We ran SevenNet-0 (machine-learned potential) on a sheet of PdPtBr2Cl2 (remark: doubtful: it relaxed to a cell whose proportions differ from the given one's by over 8%) and found that its E_mix (reference: PdPtCl4 and PdPtBr4 sheets of the same type) is 1.869 meV/atom.